[DFT (PBEsol)] K2TeO3 (P321): elastic-constant Debye temperature TD = 222.5 K